Calculated properties

## Co6PdPt (P4/mmm)
r2SCAN meta-GGA results
largest atomic moment: 2.11 μB
magnetisation: 1.48 T
size of the spin polarisation at Fermi level: 63 %

## CuCoInO4 (P2/m)
r2SCAN+U results
largest atomic moment: 2.78 μB
magnetisation: 0.00 T
lead of parallel spins over the best other order: -82 meV per magnetic atom

## V2CuSn (P21/m)
r2SCAN meta-GGA results
remark: the magnetic order is undecided
largest atomic moment: 1.69 μB
magnetisation: 0.00 T
size of the spin polarisation at Fermi level: 0.00 %

## Fe4CoNiPd2Al8 (P4/mmm)
r2SCAN+rVV10 results
largest atomic moment: 2.04 μB
magnetisation: 0.15 T
size of the spin polarisation at Fermi level: 4 %
lead of parallel spins over the best other order: -69 meV per magnetic atom

## Nd4CuMn3P3O4Te (P4/nmm)
r2SCAN meta-GGA results
remark: 4f moments left out
largest atomic moment: 3.69 μB
magnetisation: 0.00 T
lead of parallel spins over the best other order: -505 meV per magnetic atom

## FePd2Ge3 (Pnma)
r2SCAN meta-GGA results
largest atomic moment: 2.02 μB
lead of parallel spins over the best other order: -67 meV per magnetic atom

## Li2Fe3ScTe6 (P-31m)
r2SCAN meta-GGA results
largest atomic moment: 3.45 μB
magnetisation: 0.00 T
size of the spin polarisation at Fermi level: 2 %

## FeCuAsI (R-3m)
r2SCAN+rVV10 results
largest atomic moment: 3.19 μB
magnetisation: 0.00 T
lead of parallel spins over the best other order: -228 meV per magnetic atom

## Li4NbO5 (P-1)
r2SCAN meta-GGA results
remark: the magnetic order is undecided
largest atomic moment: 0.54 μB
lead of parallel spins over the best other order: 1 meV per magnetic atom

## BaNi2TiO6 (C2/m)
r2SCAN+U results
remark: the magnetic order is undecided
largest atomic moment: 1.44 μB
magnetisation: 0.21 T
size of the spin polarisation at Fermi level: 97 %
lead of parallel spins over the best other order: 0.0 meV per magnetic atom

## NaRu3O8 (P-3m1)
r2SCAN meta-GGA results
remark: the magnetic order is undecided
largest atomic moment: 1.20 μB
magnetisation: 0.00 T
lead of parallel spins over the best other order: -1 meV per magnetic atom

## YNi2C2 (P4/nmm)
r2SCAN meta-GGA results
remark: the magnetic order is undecided
largest atomic moment: 0.08 μB
magnetisation: 0.02 T
size of the spin polarisation at Fermi level: 22 %
lead of parallel spins over the best other order: 0.0 meV per magnetic atom

## AgInO(AsO4) (P21/c)
r2SCAN+rVV10 results
largest atomic moment: 0.38 μB
magnetisation: 0.00 T
lead of parallel spins over the best other order: -51 meV per magnetic atom

## NiFe2Se3 (P-1)
r2SCAN+rVV10 results
largest atomic moment: 3.15 μB
magnetisation: 0.00 T
lead of parallel spins over the best other order: -117 meV per magnetic atom

## Ti3Mn2Si3 (P63/mcm)
r2SCAN meta-GGA results
largest atomic moment: 2.22 μB
magnetisation: 0.36 T
size of the spin polarisation at Fermi level: 13 %
lead of parallel spins over the best other order: 7 meV per magnetic atom

## AgCrVO4 (P4/nmm)
r2SCAN+U results
largest atomic moment: 2.19 μB
magnetisation: 0.00 T
lead of parallel spins over the best other order: -44 meV per magnetic atom

## Sc3N (I4/mmm)
r2SCAN meta-GGA results
remark: the magnetic order is undecided
largest atomic moment: 0.61 μB
magnetisation: 0.28 T
size of the spin polarisation at Fermi level: 32 %
lead of parallel spins over the best other order: 0.0 meV per magnetic atom

## Sr2Cu(PO4)2 (C2/m)
r2SCAN+U results
largest atomic moment: 0.72 μB
magnetisation: 0.00 T
lead of parallel spins over the best other order: -11 meV per magnetic atom

## Co2NbTe6 (P-3m1)
r2SCAN+rVV10 results
remark: the magnetic order is undecided
largest atomic moment: 0.59 μB
magnetisation: 0.00 T
size of the spin polarisation at Fermi level: 3 %
lead of parallel spins over the best other order: -1 meV per magnetic atom

## Zr3Mo2Co2Si2 (Amm2)
r2SCAN meta-GGA results
largest atomic moment: 1.75 μB
magnetisation: 0.00 T
size of the spin polarisation at Fermi level: 0.00 %
lead of parallel spins over the best other order: -11 meV per magnetic atom

## BiSc2F3 (P4/nmm)
r2SCAN+rVV10 results
remark: the magnetic order is undecided
largest atomic moment: 0.41 μB
magnetisation: 0.00 T
size of the spin polarisation at Fermi level: 0.00 %
lead of parallel spins over the best other order: -3 meV per magnetic atom

## MnSn3 (P-1)
r2SCAN meta-GGA results
remark: the magnetic order is undecided
largest atomic moment: 3.76 μB
magnetisation: 0.00 T
size of the spin polarisation at Fermi level: 0.00 %
lead of parallel spins over the best other order: -2 meV per magnetic atom

## KMnCoGa2P (P4/nmm)
r2SCAN meta-GGA results
largest atomic moment: 3.47 μB
magnetisation: 0.00 T
size of the spin polarisation at Fermi level: 0.00 %
lead of parallel spins over the best other order: -173 meV per magnetic atom

## AgNiF4 (I41md)
r2SCAN meta-GGA results
largest atomic moment: 1.67 μB
magnetisation: 0.00 T
lead of parallel spins over the best other order: -54 meV per magnetic atom